r2SCAN+U+rVV10 shifted to the HSE06 gap gives KTl$_{3}$V$_{2}$Cl$_{9}$ (C2/m) a calculated absorption edge offset above E$_{g}$ of 0.03 eV, a direct optical absorption onset E$_{onset}$ at 10 μm⁻¹ of 0.39 eV, an α$_{direct}$ at λ = 589 nm of 0.00 per μm and an ideal PCE at 0.5 μm absorber thickness (direct transitions only) of 1.1 %.
r2SCAN+U shifted to the HSE06 gap predicts that cobalt metastannate (R3c) has a calculated absorption edge offset above E$_{g}$ of 0.85 eV, a direct optical absorption onset E$_{onset}$ at 10 μm⁻¹ of 4.35 eV, an α$_{direct}$ at λ = 589 nm of 0.00 per μm and an ideal PCE at 0.5 μm absorber thickness (direct transitions only) of 4.1 %.
r2SCAN+rVV10 shifted to the HSE06 gap predicts that K$_{2}$Zn$_{2}$MnTe$_{4}$ (C2/m) has a calculated absorption edge offset above E$_{g}$ of 1.07 eV, a direct optical absorption onset E$_{onset}$ at 10 μm⁻¹ of 3.30 eV, an α$_{direct}$ at λ = 589 nm of 0.052 per μm and an ideal PCE at 0.5 μm absorber thickness (direct transitions only) of 6.9 %.
r2SCAN shifted to the HSE06 gap gives TlSn$_{2}$SbO$_{8}$ (Cmmm) a calculated absorption edge offset above E$_{g}$ of 1.11 eV, a direct optical absorption onset E$_{onset}$ at 10 μm⁻¹ of 3.96 eV, an α$_{direct}$ at λ = 589 nm of 0.00 per μm and an ideal PCE at 0.5 μm absorber thickness (direct transitions only) of 4.1 %.
r2SCAN+U shifted to the HSE06 gap gives MnFe$_{3}$Sn$_{2}$(PO$_{4}$)$_{6}$ (R3) a calculated absorption edge offset above E$_{g}$ of 0.08 eV, a direct optical absorption onset E$_{onset}$ at 10 μm⁻¹ of 1.32 eV, an α$_{direct}$ at λ = 589 nm of 0.53 per μm and an ideal PCE at 0.5 μm absorber thickness (direct transitions only) of 10.0 %.
r2SCAN+rVV10 shifted to the HSE06 gap predicts that NaTlSe (Pnma) has a calculated absorption edge offset above E$_{g}$ of 0.32 eV, a direct optical absorption onset E$_{onset}$ at 10 μm⁻¹ of 2.31 eV, an α$_{direct}$ at λ = 589 nm of 4.2 per μm and an ideal PCE at 0.5 μm absorber thickness (direct transitions only) of 19.5 %.
r2SCAN+rVV10 shifted to the HSE06 gap predicts that CuAlSnSe$_{4}$ (I-4) has a calculated absorption edge offset above E$_{g}$ of 0.08 eV, a direct optical absorption onset E$_{onset}$ at 10 μm⁻¹ of 2.23 eV, an α$_{direct}$ at λ = 589 nm of 6.7 per μm and an ideal PCE at 0.5 μm absorber thickness (direct transitions only) of 28.0 %.
r2SCAN+U shifted to the HSE06 gap gives Mg$_{2}$TiTa$_{2}$O$_{8}$ (C2/c) a calculated absorption edge offset above E$_{g}$ of 0.09 eV, a direct optical absorption onset E$_{onset}$ at 10 μm⁻¹ of 2.33 eV, an α$_{direct}$ at λ = 589 nm of 5.9 per μm and an ideal PCE at 0.5 μm absorber thickness (direct transitions only) of 29.1 %.
r2SCAN+U shifted to the HSE06 gap predicts that PbFeO$_{4}$ (P2/c) has a calculated absorption edge offset above E$_{g}$ of 0.17 eV, a direct optical absorption onset E$_{onset}$ at 10 μm⁻¹ of 1.97 eV, an α$_{direct}$ at λ = 589 nm of 17 per μm and an ideal PCE at 0.5 μm absorber thickness (direct transitions only) of 29.1 %.
r2SCAN+U shifted to the HSE06 gap predicts that Ag$_{2}$PbFeF$_{8}$ (P2/m) has a calculated absorption edge offset above E$_{g}$ of 0.10 eV, a direct optical absorption onset E$_{onset}$ at 10 μm⁻¹ of 0.88 eV, an α$_{direct}$ at λ = 589 nm of 1.8 per μm and an ideal PCE at 0.5 μm absorber thickness (direct transitions only) of 19.5 %.
r2SCAN+U+rVV10 shifted to the HSE06 gap gives KAgCrCl6 (C2) a calculated absorption edge offset above E$_{g}$ of 0.03 eV, a direct optical absorption onset E$_{onset}$ at 10 μm⁻¹ of 2.22 eV, an α$_{direct}$ at λ = 589 nm of 0.96 per μm and an ideal PCE at 0.5 μm absorber thickness (direct transitions only) of 25.3 %.
r2SCAN+rVV10 shifted to the HSE06 gap predicts that C13H12O2 (P-1) has a calculated absorption edge offset above E$_{g}$ of 0.09 eV, a direct optical absorption onset E$_{onset}$ at 10 μm⁻¹ of 2.94 eV, an α$_{direct}$ at λ = 589 nm of 0.00 per μm and an ideal PCE at 0.5 μm absorber thickness (direct transitions only) of 8.7 %.
r2SCAN+U shifted to the HSE06 gap predicts that TmYCr$_{2}$O$_{8}$ (F222) (remark: 4f levels left out) has a calculated absorption edge offset above E$_{g}$ of 0.38 eV, a direct optical absorption onset E$_{onset}$ at 10 μm⁻¹ of 2.34 eV, an α$_{direct}$ at λ = 589 nm of 0.00 per μm and an ideal PCE at 0.5 μm absorber thickness (direct transitions only) of 9.2 %.
r2SCAN shifted to the HSE06 gap gives Ca$_{2}$CuO$_{2}$F$_{2}$ (I4/mmm) a calculated absorption edge offset above E$_{g}$ of 1.03 eV, a direct optical absorption onset E$_{onset}$ at 10 μm⁻¹ of 3.55 eV, an α$_{direct}$ at λ = 589 nm of 0.00 per μm and an ideal PCE at 0.5 μm absorber thickness (direct transitions only) of 0.7 %.
r2SCAN+rVV10 shifted to the HSE06 gap predicts that C$_{2}$H$_{18}$N$_{18}$ (P-1) has a calculated absorption edge offset above E$_{g}$ of 0.05 eV, a direct optical absorption onset E$_{onset}$ at 10 μm⁻¹ of 3.61 eV, an α$_{direct}$ at λ = 589 nm of 0.00 per μm and an ideal PCE at 0.5 μm absorber thickness (direct transitions only) of 1.6 %.
r2SCAN+rVV10 shifted to the HSE06 gap gives Cu3PdCl8 (C2/m) a calculated absorption edge offset above E$_{g}$ of 0.61 eV, a direct optical absorption onset E$_{onset}$ at 10 μm⁻¹ of 3.03 eV, an α$_{direct}$ at λ = 589 nm of 0.00 per μm and an ideal PCE at 0.5 μm absorber thickness (direct transitions only) of 7.3 %.